{"formula": "AuIn2AgSn intermetallic", "sg": "Amm2", "xc": "PET-OMAD-S (machine-learned potential)", "ΔHf [eV atom⁻¹]": -0.02}